DFT results

## rhombohedral Sc2GeAs in R-3m, rhombohedral
r2SCAN meta-GGA results
electronic density of states at the Fermi level N(E_F): 0.43 per eV per atom

## AlTi4S8 in F-43m
r2SCAN meta-GGA results
electronic density of states at the Fermi level N(E_F): 0.19 per eV per atom

## rhombohedral AgAl3 in R-3m, rhombohedral
r2SCAN meta-GGA results
electronic density of states at the Fermi level N(E_F): 0.32 per eV per atom

## hexagonal Zr4SbN2S in P-6m2, hexagonal
r2SCAN meta-GGA results
electronic density of states at the Fermi level N(E_F): 0.31 per eV per atom

## monoclinic La6SbP2Se3 in C2/m, monoclinic
r2SCAN+rVV10 results
electronic density of states at the Fermi level N(E_F): 0.39 per eV per atom

## orthorhombic Sr2Pt5Cu5 in Pmmm, orthorhombic
r2SCAN meta-GGA results
electronic density of states at the Fermi level N(E_F): 0.34 per eV per atom

## hexagonal Sc3Zr3MnAs2 in P-62m, hexagonal
r2SCAN meta-GGA results
electronic density of states at the Fermi level N(E_F): 0.87 per eV per atom

## Sc5Pt4Si6 in Immm
r2SCAN meta-GGA results
electronic density of states at the Fermi level N(E_F): 0.27 per eV per atom

## orthorhombic TiTaNb14 in Cmmm, orthorhombic
r2SCAN meta-GGA results
electronic density of states at the Fermi level N(E_F): 1.42 per eV per atom

## V3WIr4 in Pmmm
r2SCAN meta-GGA results
electronic density of states at the Fermi level N(E_F): 0.85 per eV per atom

## hexagonal Mg6PdSn2 in P-62m, hexagonal
r2SCAN meta-GGA results
electronic density of states at the Fermi level N(E_F): 0.34 per eV per atom

## orthorhombic Ni3Ir2Cu in Fddd, orthorhombic
r2SCAN meta-GGA results
electronic density of states at the Fermi level N(E_F): 0.97 per eV per atom

## cubic CaY12Ni6 in Im-3, cubic
r2SCAN meta-GGA results
electronic density of states at the Fermi level N(E_F): 0.93 per eV per atom

## MnNi2Ir in I-4m2
r2SCAN meta-GGA results
electronic density of states at the Fermi level N(E_F): 0.72 per eV per atom

## rhombohedral Eu3US6 in R-3, rhombohedral
r2SCAN+rVV10 results
electronic density of states at the Fermi level N(E_F): 1.28 per eV per atom

## orthorhombic Sr2NiRhGa4 in Amm2, orthorhombic
r2SCAN meta-GGA results
electronic density of states at the Fermi level N(E_F): 0.46 per eV per atom